a-GeAsSbTe (atomic ratio Ge:As:Sb:Te = 16:19:22:43) | r2SCAN with HSE06's shift (remark: a learned potential made the glass) | refractive index n at λ = 1550 nm: 4.906
a-GeSiTeSe (atomic ratio Ge:Si:Te:Se = 22:20:51:7) | r2SCAN with HSE06's shift (remark: a learned potential made the glass) | refractive index n at λ = 1550 nm: 3.287
amorphous Sb24As10Te58Se8 | r2SCAN with HSE06's shift (remark: a learned potential made the glass) | refractive index n at λ = 1550 nm: 4.744
a-AsSeS (atomic ratio As:Se:S = 33:53:14) | r2SCAN with HSE06's shift (remark: a learned potential made the glass) | refractive index n at λ = 1550 nm: 2.726
a-GeAsTeS (atomic ratio Ge:As:Te:S = 47:15:29:9) | r2SCAN with HSE06's shift (remark: a learned potential made the glass) | refractive index n at λ = 1550 nm: 4.629
a-SnGeAsSe (atomic ratio Sn:Ge:As:Se = 5:31:22:42) | r2SCAN with HSE06's shift (remark: a learned potential made the glass) | refractive index n at λ = 1550 nm: 3.645
a-GeSbSe (atomic ratio Ge:Sb:Se = 15:18:67) | r2SCAN with HSE06's shift (remark: a learned potential made the glass) | refractive index n at λ = 1550 nm: 2.784
amorphous As17Ge14Se57Te12 | r2SCAN with HSE06's shift (remark: a learned potential made the glass) | refractive index n at λ = 1550 nm: 2.853
a-GeSiAsTe (atomic ratio Ge:Si:As:Te = 12:26:14:48) | r2SCAN with HSE06's shift (remark: a learned potential made the glass) | refractive index n at λ = 1550 nm: 3.638
amorphous Si15As7Se78 | r2SCAN with HSE06's shift (remark: a learned potential made the glass) | refractive index n at λ = 1550 nm: 2.364
a-SiTe9 | r2SCAN with HSE06's shift (remark: a learned potential made the glass) | refractive index n at λ = 1550 nm: 4.551
a-GeAsTeSe (atomic ratio Ge:As:Te:Se = 41:28:15:16) | r2SCAN with HSE06's shift (remark: a learned potential made the glass) | refractive index n at λ = 1550 nm: 4.305
a-InSbTeSe (atomic ratio In:Sb:Te:Se = 20:38:27:15) | r2SCAN with HSE06's shift (remark: a learned potential made the glass) | refractive index n at λ = 1550 nm: 4.977
a-GaTeSe (atomic ratio Ga:Te:Se = 8:19:73) | r2SCAN with HSE06's shift (remark: a learned potential made the glass) | refractive index n at λ = 1550 nm: 3.042
a-GeAsTe (atomic ratio Ge:As:Te = 20:36:44) | r2SCAN with HSE06's shift (remark: a learned potential made the glass) | refractive index n at λ = 1550 nm: 4.256
amorphous Sb10Te79Se11 | r2SCAN with HSE06's shift (remark: a learned potential made the glass) | refractive index n at λ = 1550 nm: 4.959
amorphous Sb16Te84 | r2SCAN with HSE06's shift (remark: a learned potential made the glass) | refractive index n at λ = 1550 nm: 5.145
a-GeAsTeSe (atomic ratio Ge:As:Te:Se = 17:31:23:29) | r2SCAN with HSE06's shift (remark: a learned potential made the glass) | refractive index n at λ = 1550 nm: 3.263
a-GeSbTeSe (atomic ratio Ge:Sb:Te:Se = 5:46:31:18) | r2SCAN with HSE06's shift (remark: a learned potential made the glass) | refractive index n at λ = 1550 nm: 5.020
a-SbTeSeS (atomic ratio Sb:Te:Se:S = 48:27:15:10) | r2SCAN with HSE06's shift (remark: a learned potential made the glass) | refractive index n at λ = 1550 nm: 4.566
a-AsSe (atomic ratio As:Se = 27:73) | r2SCAN with HSE06's shift (remark: a learned potential made the glass) | refractive index n at λ = 1550 nm: 2.790
a-GeTeS (atomic ratio Ge:Te:S = 50:15:35) | r2SCAN with HSE06's shift (remark: a learned potential made the glass) | refractive index n at λ = 1550 nm: 3.639
a-SiAsSe (atomic ratio Si:As:Se = 39:15:46) | r2SCAN with HSE06's shift (remark: a learned potential made the glass) | refractive index n at λ = 1550 nm: 2.544
a-GeSbPTe (atomic ratio Ge:Sb:P:Te = 23:28:14:35) | r2SCAN with HSE06's shift (remark: a learned potential made the glass) | refractive index n at λ = 1550 nm: 5.197